Task: estimate the r2SCAN result for SiC (space group F-43m) (in biaxial tension in (100), equal strains in the plane, free along its normal).
Answer: Si-C bond length (most elongated bond) under a biaxial strain of 0% 1.886 angstrom, Si-C bond length (most elongated bond) under a biaxial strain of 0.8% 1.893 angstrom, Si-C bond length (most elongated bond) under a biaxial strain of 2% 1.903 angstrom, Si-C bond length (most elongated bond) under a biaxial strain of 4% 1.920 angstrom, Si-C bond length (most elongated bond) under a biaxial strain of 6% 1.937 angstrom and Si-C bond length (most elongated bond) under a biaxial strain of 8% 1.955 angstrom